According to DFT (r2SCAN), Ni1 Sn4 in No. 152 has a shear modulus of 27 GPa and a Young's modulus of 72 GPa.
At the DFT (r2SCAN) level, Ag1 C1 O3 in No. 63 shows a density of 4.08 g/cm³, an energy above competing phases of 32 meV/atom and a cohesive energy of 4.67 eV/atom.
At the RPA on RPBE's orbitals, for r2SCAN+rVV10's lowest face level, wurtzite CdSe shows a surface energy by the RPA of 0.40 J/m².
According to DFT (r2SCAN), Cu3 Ga3 Ir8 Sn5 Ta8 in No. 160 has a shear modulus of 58 GPa and a Young's modulus of 160 GPa.
According to hybrid DFT (HSE06), S2 Sc1 Se1 Sm1 in No. 33 (remark: 4f levels left out) has a computed band gap of 2.59 eV.
According to r2SCAN+U+rVV10, Pb2Mn3O8 in R-3m (orbitals: Mn O Pb) has an exfoliation energy of 22.7 meV/Å², a share of Mn s at the top of a free layer's filled states of 0.00 %, a share of Mn d at the top of a free layer's filled states of 10 %, a share of O s at the top of a free layer's filled states of 0.00 %, a share of O p at the top of a free layer's filled states of 89 % and a share of Pb s at the top of a free layer's filled states of 0.00 %.
At the DFT (r2SCAN) level, In1 Li1 S1 Se1 in No. 26 shows an energy of formation of -1.09 eV/atom.
At the DFT (r2SCAN) level, Ca1 O4 Ta2 in No. 187 shows a volume of 12.5 Å³/atom.
At the DFT (r2SCAN) level, Al1 Ba2 Bi1 O6 in No. 164 shows a shear modulus of 75 GPa and a Young's modulus of 190 GPa.
According to DFT (r2SCAN), Ca1 Rh3 Te6 in No. 162 has a density of 6.61 g/cm³, an energy above competing phases of 81 meV/atom, a cohesive energy of 3.87 eV/atom and a states at Fermi level of 0.38 per eV per atom.
According to DFT (r2SCAN), MoNi12Zn3 in P4/mmm has a shear modulus of 91 GPa and a Young's modulus of 239 GPa.
At the r2SCAN+rVV10 level, a (011)-oriented surface of As1 B5 P4 in No. 20 shows a surface energy of 2.19 J/m2.
According to r2SCAN+rVV10, F1 La1 Te1 in No. 129 has a density of 6.77 g/cm³, an energy above competing phases of 44 meV/atom and a cohesive energy of 5.59 eV/atom.
According to DFT (r2SCAN), a (0001)-oriented surface of N17 Nb5 O4 Ti14 in No. 156 has a surface energy of 0.04 J/m2.
According to DFT (r2SCAN), O6 Pb2 Ti1 Zr1 in No. 107 has a volume of 13.6 Å³/atom.
At the hybrid DFT (HSE06) level, Ag1 Al2 Na1 Se4 in No. 82 shows a computed least direct gap of 2.92 eV and a computed band gap with spin-orbit coupling of 2.82 eV.